First-principles data

We ran r2SCAN on LaPTe (Pnma) and found that its formation energy from the elements is -1.42 eV per atom.
We ran HSE06 on RuCo2Ni2Al5 (P4mm) (remark: doubtful: it includes the strain energy of another functional's geometry) and found that its formation energy from the elements is -0.68 eV per atom.
When MgPdAuZn (F-43m) is calculated with PBEsol, the formation energy from the elements is -0.53 eV per atom.
We ran PET-MAD-S 1.6 (machine-learned potential) on AlAu (P4/nmm) and found that its formation energy from the elements is -0.36 eV per atom. In the lab, AlAu (phase not stated) shows a formation enthalpy of -18.5 kcal/mol (298 K).
When AlCs₂F₅ (P4/mmm) is calculated with SevenNet-l3i5 (machine-learned potential), the formation energy from the elements is -3.27 eV per atom.
When AlLaSiO₅ (C2/c) is calculated with r2SCAN, the formation energy from the elements is -3.46 eV per atom.
We ran HSE06+D3(BJ) on HfTa2Se6 (C2/m) (remark: doubtful: it includes the strain energy of another functional's geometry) and found that its formation energy from the elements is -1.06 eV per atom.
When TiRu2Ni3Al4 (P4mm) is calculated with HSE06 (remark: doubtful: it includes the strain energy of another functional's geometry), the formation energy from the elements is -0.79 eV per atom.